Simulation summary

PBEsol run on SrPtAuIn (space group R3m) finished: atomic volume = 24.0 Å3/atom
r2SCAN run on HfScAu8Zn2 (space group P-1), at 4.5 GPa finished: atomic volume = 16.9 Å3/atom